PtS$_2$ (R-3m), freestanding sheet, 2L
functional: r2SCAN+D3(BJ)
remark: doubtful
m$_e$*: 0.53 m_0

AuPt$_2$ (I4/mmm), (100) facet, slab thickness = 8.4 Å
functional: EAM (force field)
specific surface energy: 1.2 J/m2

3R beta-CCuNS, Ga-for-C substitution, 1 of 8 replaced
functional: r²SCAN
total magnetic moment per cell: 0.999 μB
largest atomic spin magnetic moment: 0.208 μB

MAX-phase CGaMo$_2$, Br-for-C substitution, 1 of 8 replaced
functional: vdW-DF2
energy of substitution: 3.6 eV

Br$_3$NbO (P-42$_1$m)
functional: r2SCAN+rVV10
calculated widest band gap in the vicinity of the Fermi level: 2.248 eV
calculated energy gap between occupied and unoccupied states: 2.248 eV

HfRuSi (Pnma), (010) facet, slab thickness = 4.0 Å
functional: GGA-PBEsol
electron work function: 4.4 eV

AuBi$_2$Ni (P-3m1)
functional: HSE
density of states N(E) averaged over approximately E$_F$ ± 0.4 eV: 0.369 states/eV per atom

Al$_7$Cu (P4/mmm), Co-for-Cu substitution, 1 of 4 replaced
functional: GGA-PBEsol
remark: doubtful
energy of substitution: -0.6 eV

Cd3Se2Te (I-4m2)
functional: r²SCAN
mean atomic volume: 31 Å³/atom

Al$_5$As$_4$GaP$_2$ (C2)
functional: r²SCAN
mean atomic volume: 18 Å³/atom

HfS$_3$Te$_3$Zr$_2$ (P1), freestanding sheet, 3L
functional: rVV10
energy of cleavage: 0.4 J/m2

CoNi$_2$Se$_4$ (C2/m), (001) facet, slab thickness = 10.6 Å
functional: r²SCAN
mean NN distance: 2.316 Å
slab thickness between the outermost nuclei: 9.968 Å
minimum interatomic distance: 2.249 Å